Simulation summary

* formation of [Ge(C3H2O4)(OH)3(H2O)]⁻ from [Ge(C3H3O4)(OH)3] and H2O in aqueous solution with release of H⁺, ligand, in any protonation state: malonate: ωB97M-V/C-PCM//B3LYP-D4 with no outer waters and a literature proton hydration energy (remark: the same calculation in ωB97M-V/SMD missed its lab check) pK_a at 25 °C 2.2
* the aqueous equilibrium [ZnF(H2O)5]⁺ ⇌ [ZnF(OH)(H2O)3] + H2O + H⁺: ωB97M-V/C-PCM//B3LYP-D4 with no outer waters and a literature proton hydration energy (remark: the same calculation in ωB97M-V/SMD missed its lab check) pK_a at 25 °C 7.9
* reaction [MoOF5]⁻ + H2O ⇌ [MoOF5(OH)]²⁻ + H⁺ in aqueous solution: LC-ωPBE-D3(BJ)/SMD//B3LYP-D4 with no outer waters and a literature proton hydration energy (remark: the same calculation in ωB97M-V/SMD missed its lab check; the method's mean absolute error on like measurements is 4.1 log units) pK_a at 25 °C 16.5
* aqueous-phase deprotonation [Ba(H2O)9]²⁺ → [Ba(OH)(H2O)7]⁺ + H⁺ + H2O: ωB97M-V/SMD//B3LYP-D4 with 12 explicit outer waters (remark: this method missed its lab check; the method's mean absolute error on like measurements is 1.6 log units) pK_a at 25 °C 14.7, ΔG°_rxn(25 °C) 84.1 kJ/mol
* acid dissociation [Ni(C2H4NO2)(H2O)4]⁺ ⇌ [Ni(C2H4NO2)(OH)(H2O)3] + H⁺ in water, ligand, in any protonation state: glycinate: LC-ωPBE-D3(BJ)/SMD//B3LYP-D4 with no outer waters and a literature proton hydration energy (remark: the same calculation in ωB97M-V/SMD missed its lab check; the method's mean absolute error on like measurements is 4.1 log units) pK_a at 25 °C 15.5
* H⁺ release from C6H9N3O2 forming C6H8N3O2⁻ in aqueous medium, ligand, in any protonation state: L-histidinate: LC-ωPBE-D3(BJ)/SMD//B3LYP-D4 with no outer waters and a literature proton hydration energy (remark: the same calculation in ωB97M-V/SMD missed its lab check; the method's mean absolute error on like measurements is 3.8 log units) pK_a at 25 °C 13.6
* the aqueous equilibrium [Te(OH)3(H2O)2]⁺ ⇌ [TeO(OH)2(H2O)] + H2O + H⁺: r2SCAN-D4/SMD//B3LYP-D4 with no outer waters and a literature proton hydration energy (remark: the same calculation in ωB97M-V/SMD missed its lab check; the method's mean absolute error on like measurements is 4.0 log units) pK_a at 25 °C 1.3
* the aqueous equilibrium [TiO(C3H2O4)(H2O)3] ⇌ [Ti(C3H2O4)(OH)3(H2O)]⁻ + H⁺, ligand, in any protonation state: malonate: ωB97M-V/SMD//B3LYP-D4 with 12 explicit outer waters (remark: this method missed its lab check; the method's mean absolute error on like measurements is 1.6 log units) pK_a at 25 °C 3.0, ΔG°_rxn(25 °C) 17.2 kJ/mol
* the aqueous equilibrium [MnF(H2O)5]²⁺ ⇌ [MnF(OH)(H2O)4]⁺ + H⁺: r2SCAN-D4/SMD//B3LYP-D4 with no outer waters and a literature proton hydration energy (remark: the same calculation in ωB97M-V/SMD missed its lab check; the method's mean absolute error on like measurements is 4.0 log units) pK_a at 25 °C -6.2
* aqueous equilibrium [CeF5(H2O)]²⁻ ⇌ [CeF5(OH)]³⁻ + H⁺: PBE0-D3(BJ)/SMD//B3LYP-D4 with 12 explicit outer waters (remark: the same calculation in ωB97M-V/SMD missed its lab check; the method's mean absolute error on like measurements is 2.2 log units) pK_a at 25 °C 9.8
* acid dissociation [InCl2(H2O)4]⁺ ⇌ [InCl2(OH)(H2O)3] + H⁺ in water: ωB97M-V/C-PCM//B3LYP-D4 with no outer waters and a literature proton hydration energy (remark: the same calculation in ωB97M-V/SMD missed its lab check) pK_a at 25 °C 0.2
* acid dissociation [MoO2(C3H2O4)(OH)(H2O)]⁻ ⇌ [MoO3(C3H2O4)(H2O)]²⁻ + H⁺ in aqueous solution, ligand, in any protonation state: malonate: LC-ωPBE-D3(BJ)/SMD//B3LYP-D4 with no outer waters and a literature proton hydration energy (remark: the same calculation in ωB97M-V/SMD missed its lab check; the method's mean absolute error on like measurements is 4.1 log units) pK_a at 25 °C 8.2
* aqueous equilibrium C6H11N3O2²⁺ ⇌ C6H10N3O2⁺ + H⁺, ligand, in any protonation state: L-histidinate: PBE0-D3(BJ)/SMD//B3LYP-D4 with no outer waters and a literature proton hydration energy (remark: the same calculation in ωB97M-V/SMD missed its lab check; the method's mean absolute error on like measurements is 3.8 log units) pK_a at 25 °C 0.2
* the aqueous equilibrium [Si(C2H3O2)2(OH)2] + H2O ⇌ [Si(C2H3O2)2(OH)3]⁻ + H⁺, ligand, in any protonation state: acetate: PBE0-D3(BJ)/SMD//B3LYP-D4 with no outer waters and a literature proton hydration energy (remark: the same calculation in ωB97M-V/SMD missed its lab check; the method's mean absolute error on like measurements is 4.1 log units) pK_a at 25 °C 3.7
* H⁺ release from [Co(NH3)5(H2O)]³⁺ to form [Co(NH3)5(OH)]²⁺ in aqueous solution: PBE0-D3(BJ)/SMD//B3LYP-D4 with 12 explicit outer waters (remark: the same calculation in ωB97M-V/SMD missed its lab check; the method's mean absolute error on like measurements is 2.2 log units) pK_a at 25 °C 1.2
* the aqueous equilibrium C6H15NO3 ⇌ C6H14NO3⁻ + H⁺, ligand, in any protonation state: triethanolamine: LC-ωPBE-D3(BJ)/SMD//B3LYP-D4 with no outer waters and a literature proton hydration energy (remark: the same calculation in ωB97M-V/SMD missed its lab check; the method's mean absolute error on like measurements is 3.8 log units) pK_a at 25 °C 21.4
* H⁺ release from C2H2O4 forming C2HO4⁻ in aqueous medium, ligand, in any protonation state: oxalate: ωB97M-V/SMD//B3LYP-D4 with no outer waters and a literature proton hydration energy (remark: this method missed its lab check; the method's mean absolute error on like measurements is 3.0 log units) pK_a at 25 °C -2.0, ΔG°_rxn(25 °C) -11.4 kJ/mol
* the aqueous equilibrium [AsO2(HO2)(OH)]⁻ ⇌ [AsO3(HO2)]²⁻ + H⁺, ligand, in any protonation state: peroxide: ωB97M-V/SMD//B3LYP-D4 with no outer waters and a literature proton hydration energy (remark: this method missed its lab check; the method's mean absolute error on like measurements is 4.1 log units) pK_a at 25 °C 11.4, ΔG°_rxn(25 °C) 64.8 kJ/mol
* C8H5O4⁻ = C8H4O4²⁻ + H⁺ in water, ligand, in any protonation state: phthalate: LC-ωPBE-D3(BJ)/SMD//B3LYP-D4 with no outer waters and a literature proton hydration energy (remark: the same calculation in ωB97M-V/SMD missed its lab check; the method's mean absolute error on like measurements is 3.8 log units) pK_a at 25 °C 7.7
* reaction [Si(C6H5O2)(OH)3](aq) ⇌ [Si(C6H4O2)(OH)3]⁻(aq) + H⁺(aq), ligand, in any protonation state: catecholate: r2SCAN-D4/SMD//B3LYP-D4 with 12 explicit outer waters (remark: the same calculation in ωB97M-V/SMD missed its lab check; the method's mean absolute error on like measurements is 2.6 log units) pK_a at 25 °C 2.9
* the aqueous equilibrium [WO(OH)2(H2O)3]⁺ ⇌ [WO(OH)3(H2O)2] + H⁺: ωB97M-V/SMD//B3LYP-D4 with 12 explicit outer waters (remark: this method missed its lab check; the method's mean absolute error on like measurements is 1.6 log units) pK_a at 25 °C 2.3, ΔG°_rxn(25 °C) 13.0 kJ/mol
* aqueous equilibrium [Sn(H2O)6]⁴⁺ ⇌ [Sn(OH)(H2O)5]³⁺ + H⁺: r2SCAN-D4/SMD//B3LYP-D4 with no outer waters and a literature proton hydration energy (remark: the same calculation in ωB97M-V/SMD missed its lab check; the method's mean absolute error on like measurements is 4.0 log units) pK_a at 25 °C -17.0
* reaction [WO(C6H4O2)(OH)2(H2O)](aq) ⇌ [WO2(C6H4O2)(OH)(H2O)]⁻(aq) + H⁺(aq), ligand, in any protonation state: catecholate: PBE0-D3(BJ)/SMD//B3LYP-D4 with no outer waters and a literature proton hydration energy (remark: the same calculation in ωB97M-V/SMD missed its lab check; the method's mean absolute error on like measurements is 4.1 log units) pK_a at 25 °C 1.6
* the aqueous equilibrium [Cu(C3H3O4)(H2O)4]⁺ ⇌ [Cu(C3H2O4)(H2O)3] + H2O + H⁺, ligand, in any protonation state: malonate: r2SCAN-D4/SMD//B3LYP-D4 with 12 explicit outer waters (remark: the same calculation in ωB97M-V/SMD missed its lab check; the method's mean absolute error on like measurements is 2.6 log units) pK_a at 25 °C -2.6
* the aqueous equilibrium [Au(OH)3(H2O)] ⇌ [Au(OH)4]⁻ + H⁺: ωB97M-V/SMD//B3LYP-D4 with 12 explicit outer waters (remark: this method missed its lab check; the method's mean absolute error on like measurements is 1.6 log units) pK_a at 25 °C 3.7, ΔG°_rxn(25 °C) 21.3 kJ/mol
* acid dissociation [WO2Cl(OH)2(H2O)]⁻ ⇌ [WO2Cl(OH)3]²⁻ + H⁺ in aqueous solution: ωB97M-V/SMD//B3LYP-D4 with no outer waters and a literature proton hydration energy (remark: this method missed its lab check; the method's mean absolute error on like measurements is 4.1 log units) pK_a at 25 °C 9.4, ΔG°_rxn(25 °C) 53.4 kJ/mol
* the aqueous equilibrium [NbO(H2PO4)(OH)2(H2O)2] ⇌ [NbO(HPO4)(OH)2(H2O)]⁻ + H2O + H⁺, ligand, in any protonation state: phosphate: ωB97M-V/C-PCM//B3LYP-D4 with no outer waters and a literature proton hydration energy (remark: the same calculation in ωB97M-V/SMD missed its lab check) pK_a at 25 °C -2.1
* the aqueous equilibrium [MoO2(C6H6O7)(OH)]⁻ ⇌ [MoO2(C6H5O7)(OH)]²⁻ + H⁺, ligand, in any protonation state: citrate: LC-ωPBE-D3(BJ)/SMD//B3LYP-D4 with no outer waters and a literature proton hydration energy (remark: the same calculation in ωB97M-V/SMD missed its lab check; the method's mean absolute error on like measurements is 4.1 log units) pK_a at 25 °C 3.7
* the aqueous equilibrium [In(C6H4O2)(H2O)4]⁺ ⇌ [In(C6H4O2)(OH)(H2O)3] + H⁺, ligand, in any protonation state: catecholate: r2SCAN-D4/SMD//B3LYP-D4 with 12 explicit outer waters (remark: the same calculation in ωB97M-V/SMD missed its lab check; the method's mean absolute error on like measurements is 2.6 log units) pK_a at 25 °C 3.2
* reaction [TiF(OH)(H2O)4]²⁺ ⇌ [TiOF(H2O)4]⁺ + H⁺ in aqueous solution: PBE0-D3(BJ)/SMD//B3LYP-D4 with 12 explicit outer waters (remark: the same calculation in ωB97M-V/SMD missed its lab check; the method's mean absolute error on like measurements is 2.2 log units; a structure keeps a stray imaginary mode) pK_a at 25 °C 0.0
* acid dissociation [Ni(HO2)(H2O)5]⁺ ⇌ [Ni(HO2)(OH)(H2O)4] + H⁺ in water, ligand, in any protonation state: peroxide: ωB97M-V/SMD//B3LYP-D4 with no outer waters and a literature proton hydration energy (remark: this method missed its lab check; the method's mean absolute error on like measurements is 4.1 log units) pK_a at 25 °C 10.5, ΔG°_rxn(25 °C) 59.7 kJ/mol
* acid dissociation [MoO3(H3SiO4)]⁻ ⇌ [MoO3(H2SiO4)]²⁻ + H⁺ in aqueous solution, ligand, in any protonation state: silicate: ωB97M-V/SMD//B3LYP-D4 with no outer waters and a literature proton hydration energy (remark: this method missed its lab check; the method's mean absolute error on like measurements is 4.1 log units) pK_a at 25 °C 13.1, ΔG°_rxn(25 °C) 74.6 kJ/mol